Relaxed structures from a DFT study of an O vacancy near the interface of ZrO2/SiO2 on Si(001)

They can include metastable forms and reference structures, such as a clean host or a free molecule. Learned potentials proposed many of the starting structures, and made any amorphous part.

A periodic cell (H8O259Si244Zr66, charge +1, net moment 1 μB), relaxed in HSE06:
577
Lattice="10.8885 10.8885 0 -10.8885 10.8885 0 1.0815 -0.3679 38.1182" pbc="T T T"
O -2.562 8.108 0.217
O -8.03 13.61 0.167
O 2.86 13.611 0.157
O -2.564 18.992 0.225
Si -1.427 9.268 0.291
Si -6.855 14.735 0.314
Si 4.035 14.735 0.304
Si -1.426 20.149 0.298
Si 1.597 1.729 0.442
Si 2.005 7.054 0.398
Si 1.6 12.615 0.428
Si 1.999 17.93 0.408
Si -3.687 6.976 0.513
Si -6.792 9.377 0.451
Si 4.107 9.385 0.455
Si -3.686 17.859 0.523
Si -1.71 3.57 0.645
Si -3.385 12.679 0.589
Si 7.507 12.682 0.598
Si -1.713 14.456 0.638
Si 0.243 8.147 1.571
Si -8.065 10.936 1.643
Si 2.827 10.941 1.642
Si 0.242 19.029 1.579
Si 3.023 5.457 1.739
Si -2.414 10.901 1.737
Si 8.477 10.9 1.74
Si -5.217 13.66 1.682
Si 5.671 13.664 1.681
Si 3.027 16.338 1.742
Si -2.583 5.385 1.819
Si -5.256 8.188 1.77
Si 5.635 8.188 1.775
Si -2.581 16.267 1.824
Si 0.102 2.758 1.88
Si 0.103 13.642 1.868
Si -1.104 6.791 3.017
Si -9.362 9.529 3.026
Si 1.528 9.532 3.022
Si -6.62 12.26 3.001
Si 4.269 12.263 3.001
Si -1.105 17.674 3.023
Si 1.559 4.154 3.093
Si -6.548 6.793 3.149
Si 4.339 6.794 3.149
Si -3.858 9.566 3.072
Si 7.032 9.566 3.075
Si 1.558 15.036 3.09
Si -1.106 1.287 3.214
Si -3.966 4.105 3.178
Si -1.106 12.176 3.209
Si -3.966 14.988 3.18
Si -7.978 8.184 4.409
Si -2.485 8.16 4.394
Si 2.91 8.186 4.407
Si -5.262 10.91 4.408
Si 5.627 10.911 4.408
Si -7.961 13.622 4.401
Si 2.926 13.621 4.402
Si -2.486 19.046 4.396
Si -2.542 2.704 4.457
Si 0.21 5.485 4.463
Si -10.636 10.83 4.52
Si 0.253 10.832 4.517
Si -2.54 13.59 4.457
Si 0.212 16.368 4.463
Si -5.248 5.46 4.559
Si -5.249 16.347 4.558
Si -1.158 4.086 5.794
Si 4.25 4.074 5.827
Si -3.833 6.829 5.826
Si 1.566 6.841 5.802
Si -6.605 9.537 5.784
Si -1.154 9.492 5.818
Si 4.283 9.538 5.784
Si -3.907 12.246 5.801
Si 6.98 12.247 5.802
Si -9.285 12.254 5.81
Si 1.603 12.253 5.81
Si -1.158 14.972 5.796
Si 4.25 14.963 5.826
Si -3.835 17.716 5.827
Si 1.566 17.726 5.802
Si -1.154 20.378 5.82
Si -2.527 10.88 7.136
Si 8.359 10.879 7.136
Si 0.211 2.722 7.154
Si -2.498 5.442 7.187
Si 2.908 5.467 7.157
Si -5.229 8.184 7.16
Si 0.205 8.153 7.189
Si 5.658 8.184 7.16
Si -7.939 10.899 7.183
Si 2.949 10.899 7.184
Si -5.251 13.611 7.164
Si 0.211 13.61 7.155
Si 5.635 13.61 7.164
Si -2.498 16.33 7.187
Si 2.908 16.353 7.159
Si 0.205 19.038 7.189
Si -1.175 1.355 8.496
Si -3.891 4.075 8.521
Si 1.559 4.109 8.512
Si -6.596 6.803 8.513
Si 4.292 6.803 8.514
Si -9.319 9.521 8.521
Si -3.862 9.54 8.524
Si 1.57 9.523 8.524
Si 7.024 9.54 8.525
Si -1.174 12.244 8.499
Si -6.575 12.26 8.548
Si 4.311 12.259 8.549
Si -3.889 14.964 8.523
Si 1.559 14.996 8.514
Si -1.146 6.8 8.56
Si -1.146 17.687 8.561
Si 2.951 2.779 9.86
Si -5.244 5.438 9.884
Si 0.209 5.435 9.91
Si 5.646 5.44 9.886
Si -7.938 8.172 9.883
Si -2.523 8.171 9.902
Si 2.951 8.174 9.884
Si 8.363 8.17 9.902
Si -5.195 10.904 9.895
Si 0.167 10.863 9.854
Si 5.691 10.903 9.896
Si 11.055 10.861 9.85
Si -2.54 13.589 9.881
Si 8.346 13.588 9.878
Si 2.949 13.664 9.863
Si 0.209 16.322 9.911
Si 1.56 1.371 11.094
Si 1.558 12.26 11.102
Si -1.204 4.076 11.218
Si -3.902 6.808 11.241
Si 1.585 6.813 11.244
Si 6.985 6.809 11.245
Si -6.533 9.523 11.223
Si 4.354 9.524 11.228
Si -1.202 14.965 11.225
Si 1.585 17.7 11.244
Si 4.314 4.099 11.295
Si -1.184 9.532 11.29
Si 9.704 9.531 11.287
Si -3.862 12.239 11.312
Si 7.025 12.239 11.312
Si 4.313 14.986 11.296
Si -7.921 10.966 12.421
Si 2.963 10.964 12.431
Si 0.173 2.646 12.456
Si 0.174 13.535 12.467
Si -2.553 5.455 12.594
Si 2.965 5.51 12.635
Si 0.218 8.165 12.604
Si -2.551 16.347 12.599
Si 2.963 16.395 12.635
Si 0.217 19.055 12.602
Si -5.207 8.168 12.659
Si 5.681 8.17 12.665
Si -2.559 10.843 12.724
Si 8.33 10.841 12.723
Si -5.213 13.612 12.682
Si 5.674 13.611 12.683
Si 1.53 4.034 13.731
Si 1.532 14.924 13.744
Si -9.22 9.597 13.763
Si 1.665 9.594 13.775
Si -6.612 12.195 13.95
Si -1.163 6.807 13.952
Si -1.107 12.203 13.961
Si 4.276 12.196 13.954
Si 9.786 12.203 13.951
Si -3.877 15.005 14.048
Si 7.012 15.004 14.047
Si -1.159 17.7 13.958
Si -6.633 6.907 14.079
Si 4.252 6.912 14.086
Si -3.885 9.469 14.175
Si 7.007 9.471 14.181
Si 2.621 2.51 15.092
Si 0.041 5.171 15.085
Si 2.621 13.395 15.103
Si 0.04 16.061 15.096
Si 0.565 0.178 15.183
Si -2.164 2.961 15.211
Si -7.608 8.766 15.234
Si 3.281 8.774 15.249
Si 0.559 11.063 15.194
Si -2.169 13.852 15.218
Si 5.859 5.757 15.349
Si -5.793 10.393 15.25
Si 5.1 10.397 15.254
Si -5.03 5.753 15.35
Si -2.65 7.835 15.492
Si 8.244 7.838 15.503
O 1.563 1.388 15.632
O 1.56 12.273 15.631
O -1.05 4.076 15.695
O -1.055 14.968 15.7
O -3.828 6.757 15.805
O 7.064 6.758 15.802
H 0.825 5.796 16.173
H 0.815 16.685 16.19
O 3.051 3.319 16.436
O 8.165 13.088 16.547
O 3.044 14.183 16.462
O 0.325 10.252 16.604
O -2.729 13.097 16.556
O 0.322 21.129 16.584
O 2.509 8.669 16.727
H -5.516 10.82 16.652
H 5.376 10.826 16.656
O 2.497 19.53 16.704
O 5.149 5.379 16.767
O 5.143 16.258 16.766
O -1.974 8.094 16.979
O -1.978 18.974 16.998
Si 1.296 20.244 17.548
Si 1.298 9.368 17.571
Si 2.587 3.388 17.98
O -0.846 5.926 18.025
Si 7.87 13.599 18.048
Si 2.577 14.26 18.004
O -4.419 14.412 18.004
O 6.466 14.398 17.988
O 1.07 3.993 18.107
Si -3.02 13.604 18.06
O 1.066 14.879 18.128
O -0.846 16.815 18.064
Si 5.317 4.639 18.18
Si -1.09 7.515 18.218
O 0.348 8.249 18.25
Si 5.311 15.509 18.174
Si -1.091 18.406 18.24
O 0.347 19.142 18.253
O -1.666 3.491 18.525
O -1.664 14.375 18.54
O -8.239 12.799 18.606
O 3.822 4.208 18.667
Si -0.385 4.505 18.663
O -8.905 10.257 18.706
O 2.629 12.793 18.654
O 3.821 15.081 18.675
Si -0.387 15.389 18.694
O 1.962 10.258 18.751
O -3.375 12.376 19.026
O 7.527 12.377 19.024
O -4.966 5.544 19.361
O 5.931 5.572 19.359
Si -8.828 11.64 19.537
Si 2.045 11.636 19.596
O -1.855 7.753 19.661
O -1.844 18.659 19.687
O 0.556 1.225 19.941
O 6.655 10.099 20.049
O 0.544 12.111 20.009
O -4.247 10.102 20.064
O -0.175 4.732 20.244
Si -3.359 11.449 20.329
Si 7.547 11.441 20.322
O -0.172 15.606 20.277
O -1.785 11.126 20.587
O 9.126 11.11 20.562
Si -4.53 5.182 20.874
O -7.949 11.473 20.884
O 2.919 11.473 20.946
Si -4.509 16.089 20.87
Si -0.483 1.002 21.129
O -3.08 4.548 21.169
Si -0.514 11.899 21.182
O -3.061 15.449 21.159
Si -1.666 7.986 21.255
Si -1.68 18.887 21.286
Zr -4.903 8.804 21.374
Zr 5.981 8.809 21.358
O -5.59 15.044 21.514
O 5.279 15.041 21.546
O -4.539 6.65 21.579
O 6.352 6.663 21.587
O -0.49 8.938 21.641
O -3.846 12.131 21.708
O 7.069 12.117 21.704
O -0.515 19.838 21.704
O 3.275 5.765 21.77
O 3.261 16.643 21.802
O -0.845 2.391 21.949
Zr -1.17 4.443 21.851
Zr -1.167 15.35 21.889
O -6.743 8.236 21.968
O 4.137 8.247 21.991
O -0.864 13.291 22.001
O -1.536 6.579 22.114
O -3.017 8.551 22.066
O 7.852 8.572 22.082
O -1.561 17.48 22.141
O 2.871 3.154 22.226
Si 3.914 4.369 22.275
O 1.549 7.663 22.275
O 2.843 14.047 22.29
Si 3.899 15.253 22.323
O 1.562 18.576 22.275
O 0.205 0.282 22.414
Si 3.026 7.183 22.484
O 0.121 11.152 22.481
Si 3.032 18.078 22.488
O -5.499 10.287 22.667
O 5.399 10.276 22.662
Zr -7.732 11.914 22.787
Zr 3.122 11.926 22.86
O 0.416 4.77 23.191
Zr 0.685 9.212 23.212
Zr 0.712 20.123 23.224
O 0.386 15.687 23.254
Zr -3.293 6.619 23.367
O -8.27 9.973 23.382
O 2.569 9.956 23.388
Zr -3.306 17.537 23.407
Zr -4.305 11.763 23.598
Zr 6.585 11.758 23.597
O -6.006 12.827 23.679
O 4.886 12.834 23.664
O 1.644 1.802 23.821
O 1.572 12.698 23.843
O 3.875 4.578 23.933
O -4.419 15.922 23.943
Zr -0.431 1.543 24.039
O -2.012 4.855 23.99
O -4.398 5.033 23.982
O 3.871 15.471 23.979
O -2.037 15.787 24.043
O 3.359 7.203 24.148
O -4.979 7.624 24.123
Zr -0.481 12.418 24.105
O -2.498 12.913 24.11
O 8.435 12.869 24.096
Zr 1.873 3.817 24.226
O 5.889 7.628 24.156
Zr -6.428 9.215 24.247
Zr 4.443 9.206 24.223
O 3.368 18.105 24.153
Zr 1.835 14.715 24.276
Zr -0.408 6.007 24.743
O -2.115 7.41 24.828
O 0.579 7.84 24.779
Zr -0.46 16.939 24.827
O 0.587 18.742 24.796
O -0.383 10.593 24.908
O 10.671 10.633 24.854
O -2.16 18.359 24.872
O -4.601 10.161 24.986
O 6.218 10.185 24.995
Zr 5.034 5.942 25.102
Zr -3.367 14.548 25.15
Zr 7.542 14.503 25.136
Zr 5.047 16.851 25.114
O -7.115 11.181 25.235
O 3.695 11.245 25.175
O 0.135 3.068 25.342
O 0.1 13.954 25.393
O 1.419 5.488 25.495
O 6.583 12.606 25.612
O 1.377 16.38 25.56
O -4.311 12.579 25.652
Zr -6.369 13.119 25.809
Zr 4.546 13.118 25.804
O 2.713 3.034 25.996
O 2.706 13.897 26.016
Zr 2.142 7.324 26.138
O 3.685 8.793 26.126
O -5.297 14.91 26.06
O 5.63 14.949 26.101
Zr 2.15 18.205 26.145
O -7.144 8.744 26.156
O 6.716 6.284 26.451
O -4.215 6.417 26.519
O 3.766 6.05 26.641
O 8.618 9.798 26.628
O 3.754 16.911 26.636
O -1.01 5.979 26.659
O -1.1 16.912 26.706
Zr -2.439 7.45 26.833
Zr -4.131 10.826 26.84
Zr 8.317 7.611 26.881
O -2.488 9.637 26.887
Zr 10.548 10.43 26.921
Zr 6.819 10.675 26.862
O 1.516 0.786 27.029
O -2.87 3.801 27.027
O 1.267 9.146 27.009
Zr -0.453 10.381 26.969
Zr 2.999 10.502 27.004
O 1.398 11.655 26.992
O 1.325 20.034 27.021
Zr -7.811 10.458 27.056
O -2.9 14.657 27.054
O -0.927 1.473 27.177
O -1.029 12.31 27.187
Zr 0.96 2.725 27.261
Zr 0.942 13.609 27.289
O 4.699 11.83 27.447
O -6.157 11.857 27.481
O 6.507 8.861 27.692
Zr -4.367 4.943 28.029
Zr -4.364 15.843 28.036
O -0.824 7.921 28.12
O -0.881 18.864 28.115
O 1.904 6.871 28.181
O 1.899 17.763 28.191
O -0.468 3.93 28.333
O 7.263 12.067 28.29
O -0.489 14.829 28.326
O -3.639 12.074 28.356
O 2.263 3.777 28.452
Zr 8.9 13.401 28.534
O 2.258 14.666 28.456
Zr 3.387 5.482 28.644
O -2.765 6.163 28.639
Zr -1.993 13.41 28.566
O -5.967 14.62 28.629
O 4.926 14.633 28.64
Zr 3.379 16.368 28.641
O -2.835 17.106 28.676
Zr -0.835 5.871 28.911
Zr -0.904 16.791 28.872
O 5.222 6.435 28.986
O -5.674 6.488 28.953
O -8.036 9.663 29.039
O 2.82 9.712 28.993
O -0.269 10.33 29.044
O 10.647 10.35 29.022
Zr 0.89 8.538 29.131
Zr 0.86 19.425 29.133
Zr -5.289 12.83 29.379
Zr 5.606 12.792 29.351
O 0.901 1.897 29.544
Zr 5.784 8.371 29.541
O 0.898 12.782 29.513
O 7.316 14.38 29.549
Zr -5.245 8.416 29.594
O -3.578 14.389 29.579
O -5.513 10.534 29.831
O 5.412 10.542 29.802
O -7.173 12.434 30.048
O 3.729 12.434 30.027
O 0.225 6.976 30.271
O 0.165 17.882 30.259
Zr 2.334 3.007 30.372
O -1.628 12.771 30.446
O 9.248 12.767 30.421
Zr 2.343 13.88 30.365
O 2.862 5.138 30.516
O -3.566 8.295 30.46
O 7.387 8.257 30.547
O 2.871 16.031 30.519
Zr -7.328 10.428 30.711
Zr 3.606 10.394 30.67
Zr 0.007 11.394 30.762
Zr 10.887 11.395 30.752
O -1.304 4.67 30.925
O -1.32 15.552 30.927
O 0.982 9.401 31.041
O 0.969 20.286 31.045
O -6.466 8.522 31.104
O 4.442 8.532 31.064
O -5.034 13.414 31.433
O 5.864 13.408 31.41
Zr -2.953 14.171 31.589
Zr 7.934 14.162 31.566
O 1.952 0.897 31.794
O 1.956 11.8 31.768
O 1.075 3.725 31.871
O 1.075 14.604 31.857
Si -3.17 8.463 32.032
Si 7.716 8.45 32.116
O 3.534 3.438 32.22
Si -0.29 4.54 32.168
O -3.804 4.962 32.248
O -1.694 7.926 32.241
O 3.543 14.327 32.211
Si -0.292 15.419 32.154
Zr 0.298 7.932 32.325
O -3.804 15.856 32.272
Zr 0.281 18.815 32.335
O 2.438 7.256 32.439
O -3.415 10.001 32.441
O 9.881 10.991 32.448
O -1.704 18.796 32.366
O 7.46 9.993 32.498
O -0.997 10.999 32.458
O 2.435 18.142 32.464
Zr 2.535 16.106 32.645
Zr 2.542 5.229 32.652
Si -6.055 13.526 32.702
Si 4.846 13.522 32.684
O 0.354 5.874 32.792
O -3.048 12.63 32.806
O 7.845 12.632 32.798
O 0.363 16.752 32.774
O -4.321 7.624 32.884
O 6.532 7.624 32.943
O -7.685 9.884 32.896
O 3.205 9.885 32.868
O 4.257 12.048 33.046
O 4.752 5.991 33.149
Si -2.473 11.161 33.098
Si 8.416 11.164 33.109
O -6.643 12.051 33.067
Zr -6.828 7.997 33.225
Zr 4.084 8.01 33.165
Si -8.149 11.409 33.19
Si 2.749 11.41 33.158
O 4.771 16.899 33.166
O -1.095 3.642 33.283
Si -4.47 5.992 33.266
Si 6.395 5.978 33.293
O -1.092 14.524 33.278
O -5.459 14.225 34.045
O 5.439 14.219 34.031
O 0.273 8.753 34.121
O 0.296 19.62 34.14
O 1.913 0.816 34.504
O 1.925 11.708 34.477
O 2.442 5.255 34.601
O 2.444 16.132 34.598
O -3.673 5.883 34.679
O -2.644 10.968 34.713
O 8.273 10.991 34.727
O -3.695 16.754 34.705
Si -0.889 3.469 34.942
Si -0.888 14.345 34.936
O 3.427 7.655 35.006
O 3.402 18.53 35.048
O 0.633 2.914 35.292
O 0.636 13.796 35.284
O -1.626 7.487 35.432
O -2.073 13.391 35.431
O 8.807 13.417 35.445
O -1.634 18.362 35.441
O 3.49 2.549 35.526
O -1.249 4.936 35.502
O 3.495 13.437 35.514
O -1.263 15.806 35.5
Si 2.449 6.497 35.638
Si -0.141 8.169 35.564
Si 1.967 12.854 35.635
Si -5.773 13.695 35.574
Si 5.12 13.696 35.562
Si -0.145 19.035 35.575
Si 1.96 1.973 35.653
Si -2.397 6.085 35.675
Si -3.068 12.142 35.744
O -4.678 12.477 35.695
O 6.216 12.479 35.694
Si -2.407 16.959 35.685
Si 2.427 17.354 35.657
Si 7.826 12.157 35.754
O 0.945 7.025 35.903
O 0.922 17.874 35.918
O -0.088 9.234 36.813
O -5.449 14.684 36.827
O 5.44 14.686 36.817
O -0.083 20.105 36.818
O 1.877 1.264 37.104
O 2.863 5.921 37.094
O 1.886 12.144 37.087
O 2.848 16.782 37.112
O -3.035 6.023 37.163
O -2.731 11.687 37.244
O -3.033 16.896 37.177
O 8.161 11.698 37.252
H -0.157 3.619 37.428
H -5.068 9.579 37.354
H 5.837 9.589 37.362
H -0.162 14.511 37.422
O -6.792 7.875 38.092
O 4.105 7.888 38.093
